DFT results

low-pressure Mg3BN3, +1.6% isotropic strain within the (10-10) plane | PET-OMat-S (machine-learned potential) | strain energy 3.535 meV/atom | mean biaxial stress (tension positive) 2.730 GPa
Ga5N2As3 in R3m, under 12 GPa | MACE-MPA-0 (machine-learned potential) (remark: without LO-TO splitting) | ω_max(Γ) 605 1/cm